Task: estimate the HSE06 hybrid DFT result for the Mg₂OSc₆(111) surface [Fm3̄m] (d_slab = 20.8 Å).
Answer: vacuum work function 3.90 eV

Q: What does v2-sregTM give for the AgPt₃(112̄0) surface [R3̄m] (d_slab = 8.3 Å)?
A: The vacuum work function is 4.96 eV.

Task: estimate the HSEsol result for the Rh₂ScZr(110) surface [Fm3̄m] (d_slab = 6.8 Å).
Answer: vacuum work function 4.18 eV

Q: What does HSE06 hybrid DFT give for a thin film exposing the (001) face of HfRh₃Zr₂ (≈15-Å-thick layer with the outermost Rh substituted by Co, indices in the ordered crystal's lattice basis)?
A: The vacuum work function is 3.92 eV.

Task: estimate the r2SCAN meta-GGA result for the Fe₄RhZr₅(110) surface [P4/mmm] (d_slab = 6.7 Å).
Answer: vacuum work function 4.10 eV

Q: What does DFT (PBEsol) give for the MoPt₃(100) surface [I4/mmm] (d_slab = 5.8 Å)?
A: The vacuum work function is 5.24 eV.

Task: estimate the HISS result for the (10-11) surface of Ir2Cu3 [R-3m] (9.2 Å film).
Answer: vacuum work function 4.86 eV

Q: What does r2SCAN meta-GGA give for the AuHfNTi(001) surface [Cmcm] (d_slab = 8.6 Å)?
A: The vacuum work function is 3.90 eV.